Calculated properties

r2SCAN+SOC gives K3NaBr4 in Cmmm a hole-band spin splitting of 0.00 meV, a valence-band spin-splitting coefficient α of 0.00 eV Å, a spin-orbit-induced spin splitting in the conduction band of 0.00 meV and a spin-splitting parameter α of the conduction band of 0.00 eV Å.
r2SCAN+SOC gives trigonal TlRuAcH6 in P3m1 a hole-band spin splitting of 44 meV and a spin-orbit-induced spin splitting in the conduction band of 29 meV.
r2SCAN+SOC gives monoclinic CeK2Se3 in C2/m a hole-band spin splitting of 0.00 meV, a valence-band spin-splitting coefficient α of 0.00 eV Å, a spin-orbit-induced spin splitting in the conduction band of 0.00 meV and a spin-splitting parameter α of the conduction band of 0.00 eV Å.
r2SCAN+SOC gives monoclinic C13H8F2O in C2/c a hole-band spin splitting of 0.00 meV, a valence-band spin-splitting coefficient α of 0.00 eV Å, a spin-orbit-induced spin splitting in the conduction band of 0.00 meV and a spin-splitting parameter α of the conduction band of 0.00 eV Å.
r2SCAN+SOC predicts that tetragonal ZnSe in P42/mnm has a hole-band spin splitting of 0.00 meV, a valence-band spin-splitting coefficient α of 0.00 eV Å, a spin-orbit-induced spin splitting in the conduction band of 0.00 meV and a spin-splitting parameter α of the conduction band of 0.00 eV Å.
r2SCAN+SOC predicts that trigonal SiH in P-3m1 has a hole-band spin splitting of 0.00 meV, a valence-band spin-splitting coefficient α of 0.00 eV Å, a spin-orbit-induced spin splitting in the conduction band of 0.00 meV and a spin-splitting parameter α of the conduction band of 0.00 eV Å.
r2SCAN+SOC gives SrBiCuS3 in P21/m a hole-band spin splitting of 0.00 meV, a valence-band spin-splitting coefficient α of 0.00 eV Å, a spin-orbit-induced spin splitting in the conduction band of 0.00 meV and a spin-splitting parameter α of the conduction band of 0.00 eV Å.
r2SCAN+SOC predicts that scheelite-type ScLiF4 has a hole-band spin splitting of 0.00 meV, a valence-band spin-splitting coefficient α of 0.00 eV Å, a spin-orbit-induced spin splitting in the conduction band of 0.00 meV and a spin-splitting parameter α of the conduction band of 0.00 eV Å.
r2SCAN+SOC gives triclinic C24H16Cd2N18 in P-1 a hole-band spin splitting of 0.00 meV, a valence-band spin-splitting coefficient α of 0.00 eV Å, a spin-orbit-induced spin splitting in the conduction band of 0.00 meV and a spin-splitting parameter α of the conduction band of 0.00 eV Å.
r2SCAN+SOC predicts that orthorhombic CdRb2Br3Cl in Immm has a hole-band spin splitting of 0.00 meV, a valence-band spin-splitting coefficient α of 0.00 eV Å, a spin-orbit-induced spin splitting in the conduction band of 0.00 meV and a spin-splitting parameter α of the conduction band of 0.00 eV Å.
r2SCAN+SOC gives Na2CdBr4 in Cmmm a hole-band spin splitting of 0.00 meV, a valence-band spin-splitting coefficient α of 0.00 eV Å, a spin-orbit-induced spin splitting in the conduction band of 0.00 meV and a spin-splitting parameter α of the conduction band of 0.00 eV Å.
r2SCAN+SOC predicts that CaLaON in P4/mmm has a hole-band spin splitting of 0.00 meV, a valence-band spin-splitting coefficient α of 0.00 eV Å, a spin-orbit-induced spin splitting in the conduction band of 0.00 meV and a spin-splitting parameter α of the conduction band of 0.00 eV Å.
r2SCAN+SOC gives triclinic C10H10F6N2PPd in P-1 a hole-band spin splitting of 0.00 meV, a valence-band spin-splitting coefficient α of 0.00 eV Å, a spin-orbit-induced spin splitting in the conduction band of 0.00 meV and a spin-splitting parameter α of the conduction band of 0.00 eV Å.
r2SCAN+SOC gives monoclinic AgYTeSe in P21 a hole-band spin splitting of 7 meV, a valence-band spin-splitting coefficient α of 0.26 eV Å and a spin-orbit-induced spin splitting in the conduction band of 8 meV.
r2SCAN+SOC predicts that monoclinic YAgLi2Br6 in C2 has a hole-band spin splitting of 0.00 meV and a spin-orbit-induced spin splitting in the conduction band of 0.00 meV.
r2SCAN+SOC predicts that Ag4SF in P-1 has a hole-band spin splitting of 0.00 meV, a valence-band spin-splitting coefficient α of 0.00 eV Å, a spin-orbit-induced spin splitting in the conduction band of 0.00 meV and a spin-splitting parameter α of the conduction band of 0.00 eV Å.
r2SCAN+SOC gives triclinic C14H12ClNO2 in P-1 a hole-band spin splitting of 0.00 meV, a valence-band spin-splitting coefficient α of 0.00 eV Å, a spin-orbit-induced spin splitting in the conduction band of 0.00 meV and a spin-splitting parameter α of the conduction band of 0.00 eV Å.
r2SCAN+SOC gives hexagonal TiRb2F6 in P63mc a hole-band spin splitting of 4 meV and a spin-orbit-induced spin splitting in the conduction band of 0.00 meV.
r2SCAN+SOC gives InGaZrBr6 in P-31c a hole-band spin splitting of 0.00 meV, a valence-band spin-splitting coefficient α of 0.00 eV Å, a spin-orbit-induced spin splitting in the conduction band of 0.00 meV and a spin-splitting parameter α of the conduction band of 0.00 eV Å.
r2SCAN+SOC predicts that rhombohedral La2C3N6 in R-3c has a hole-band spin splitting of 0.00 meV, a valence-band spin-splitting coefficient α of 0.00 eV Å, a spin-orbit-induced spin splitting in the conduction band of 0.00 meV and a spin-splitting parameter α of the conduction band of 0.00 eV Å.
r2SCAN+SOC gives monoclinic C14H15ClN2 in P21 a hole-band spin splitting of 0.00 meV and a spin-orbit-induced spin splitting in the conduction band of 0.00 meV.
r2SCAN+SOC gives Na3Ca2PaTe6 in C2/m a hole-band spin splitting of 0.00 meV, a valence-band spin-splitting coefficient α of 0.00 eV Å, a spin-orbit-induced spin splitting in the conduction band of 0.00 meV and a spin-splitting parameter α of the conduction band of 0.00 eV Å.
r2SCAN+SOC gives rhombohedral Ac2GeAt2 in R-3m a hole-band spin splitting of 0.00 meV, a valence-band spin-splitting coefficient α of 0.00 eV Å, a spin-orbit-induced spin splitting in the conduction band of 0.00 meV and a spin-splitting parameter α of the conduction band of 0.00 eV Å.
r2SCAN+SOC gives triclinic C17H11BCl2F2N2O2 in P-1 a hole-band spin splitting of 0.00 meV, a valence-band spin-splitting coefficient α of 0.00 eV Å, a spin-orbit-induced spin splitting in the conduction band of 0.00 meV and a spin-splitting parameter α of the conduction band of 0.00 eV Å.
r2SCAN+SOC predicts that orthorhombic CuLaBaTeSe2 in Pnma has a hole-band spin splitting of 0.00 meV, a valence-band spin-splitting coefficient α of 0.00 eV Å, a spin-orbit-induced spin splitting in the conduction band of 0.00 meV and a spin-splitting parameter α of the conduction band of 0.00 eV Å.
r2SCAN+SOC gives rhombohedral ordered K0.8Na0.2I in R-3m a hole-band spin splitting of 0.00 meV, a valence-band spin-splitting coefficient α of 0.00 eV Å, a spin-orbit-induced spin splitting in the conduction band of 0.00 meV and a spin-splitting parameter α of the conduction band of 0.00 eV Å.
r2SCAN+SOC gives YSb3O9 in P21/m a hole-band spin splitting of 0.00 meV, a valence-band spin-splitting coefficient α of 0.00 eV Å, a spin-orbit-induced spin splitting in the conduction band of 0.00 meV and a spin-splitting parameter α of the conduction band of 0.00 eV Å.
r2SCAN+SOC gives trigonal Ca2BaTe3 in P-3m1 a hole-band spin splitting of 0.00 meV, a valence-band spin-splitting coefficient α of 0.00 eV Å, a spin-orbit-induced spin splitting in the conduction band of 0.00 meV and a spin-splitting parameter α of the conduction band of 0.00 eV Å.
r2SCAN+SOC gives tetragonal Pa2Ac3N5S2 in I4/mmm a hole-band spin splitting of 0.00 meV, a valence-band spin-splitting coefficient α of 0.00 eV Å, a spin-orbit-induced spin splitting in the conduction band of 0.00 meV and a spin-splitting parameter α of the conduction band of 0.00 eV Å.
r2SCAN+SOC predicts that orthorhombic PbCa3F2 in Cmcm has a hole-band spin splitting of 0.00 meV, a valence-band spin-splitting coefficient α of 0.00 eV Å, a spin-orbit-induced spin splitting in the conduction band of 0.00 meV and a spin-splitting parameter α of the conduction band of 0.00 eV Å.
r2SCAN+SOC predicts that orthorhombic ZrO5S in Pnma has a hole-band spin splitting of 0.00 meV, a valence-band spin-splitting coefficient α of 0.00 eV Å, a spin-orbit-induced spin splitting in the conduction band of 0.00 meV and a spin-splitting parameter α of the conduction band of 0.00 eV Å.
r2SCAN+SOC predicts that cubic He in Fm-3m has a hole-band spin splitting of 0.00 meV, a valence-band spin-splitting coefficient α of 0.00 eV Å, a spin-orbit-induced spin splitting in the conduction band of 0.00 meV and a spin-splitting parameter α of the conduction band of 0.00 eV Å.